{"compound": "SnBa2S3", "space_group": "C2/c", "method": "HSE06", "remark": "doubtful: it includes the strain energy of another functional's geometry", "E_form [eV per atom]": -1.7}
{"compound": "InPdPt", "space_group": "C2/m", "method": "PBEsol", "E_form [eV per atom]": -0.5}
{"compound": "CuAgAsO4", "space_group": "I-4", "method": "r2SCAN-L", "remark": "doubtful: it includes the strain energy of another functional's geometry", "E_form [eV per atom]": -0.9}
{"compound": "Pt2TiS2Se4", "space_group": "Cm", "method": "HSE06+D3(BJ)", "remark": "doubtful: it includes the strain energy of another functional's geometry", "E_form [eV per atom]": -0.7}
{"compound": "Al2TeSBr2", "space_group": "P-1", "method": "LDA", "remark": "doubtful: it includes the strain energy of another functional's geometry", "E_form [eV per atom]": -1.0}
{"compound": "Ti2Hf2O", "space_group": "P4/mmm", "method": "BEEF-vdW", "E_form [eV per atom]": -1.0}
{"compound": "GaAu6Nb", "space_group": "P4/mmm", "method": "PBEsol", "E_form [eV per atom]": 0.0}
{"compound": "MoNi", "space_group": "P4/nmm", "method": "PET-OMat-S (machine-learned potential)", "E_form [eV per atom]": 0.1}
{"compound": "InAuYLi", "space_group": "F-43m", "method": "SCAN", "E_form [eV per atom]": -0.9}
{"compound": "BaAl2C2", "space_group": "P-3m1", "method": "RPA@r2SCAN", "E_form [eV per atom]": -0.1}
{"compound": "LiRh2Si2", "space_group": "P4/mbm", "method": "r2SCAN+rVV10", "E_form [eV per atom]": -0.8}
{"compound": "VTaB4", "space_group": "Immm", "method": "r2SCAN", "E_form [eV per atom]": -0.7}
{"compound": "Al7P2As3Sb2", "space_group": "R3m", "method": "PBEsol", "E_form [eV per atom]": -0.3}
{"compound": "Zr4SeS", "space_group": "P-6m2", "method": "SOGGA", "E_form [eV per atom]": -1.0}
{"compound": "BaCdGe", "space_group": "P63/mmc", "method": "r2SCAN", "E_form [eV per atom]": -0.6}
{"compound": "Cd5Se4Te", "space_group": "R3m", "method": "PET-OMat-S (machine-learned potential)", "E_form [eV per atom]": -0.6}
{"compound": "VNb2TiN4", "space_group": "Pmm2", "method": "HSE06", "E_form [eV per atom]": -1.3}
{"compound": "CuAuAg2", "space_group": "P4/mmm", "method": "PBEsol", "E_form [eV per atom]": 0.0}
{"compound": "Rh2ZrSc", "space_group": "Fm-3m", "method": "SCAN", "remark": "doubtful: it includes the strain energy of another functional's geometry", "E_form [eV per atom]": -1.0}
{"compound": "Zn6S5Se", "space_group": "C2/m", "method": "PET-OMAD-S (machine-learned potential)", "E_form [eV per atom]": -0.5}
{"compound": "ZnCu2Cl4", "space_group": "I-42m", "method": "PET-OMat-S (machine-learned potential)", "E_form [eV per atom]": -0.9}
{"compound": "In3Ga2AlP2As4", "space_group": "P1", "method": "rSCAN", "remark": "doubtful: it includes the strain energy of another functional's geometry", "E_form [eV per atom]": -0.4}
{"compound": "Al4In4P3As5", "space_group": "Cm", "method": "r2SCAN+D3(BJ)-ATM", "E_form [eV per atom]": -0.5}
{"compound": "In2AlTi6N3", "space_group": "C2/m", "method": "HSE06", "E_form [eV per atom]": -1.1}
{"compound": "CdMgTe2", "space_group": "Pmc21", "method": "PBEsol", "E_form [eV per atom]": -0.6}
{"compound": "InLa3S", "space_group": "Pm-3m", "method": "PBEsol", "E_form [eV per atom]": -1.0}
{"compound": "HfSnO3", "space_group": "P21/m", "method": "mBEEF", "E_form [eV per atom]": -2.8}
{"compound": "Mo3TaW2", "space_group": "P4mm", "method": "HSE06", "E_form [eV per atom]": -0.1}
{"compound": "Hg4Si3GeTe4", "space_group": "P3m1", "method": "HSE06", "remark": "doubtful: it includes the strain energy of another functional's geometry", "E_form [eV per atom]": 0.1}
{"compound": "Rb2CsBr3F6", "space_group": "C2/m", "method": "r2SCAN", "E_form [eV per atom]": -1.9}
{"compound": "TaZr2CN", "space_group": "C2", "method": "MACE-MPA-0 (machine-learned potential)", "E_form [eV per atom]": -1.0}
{"compound": "MnCu2GeSe3Te", "space_group": "Cm", "method": "HSE06", "E_form [eV per atom]": -0.5}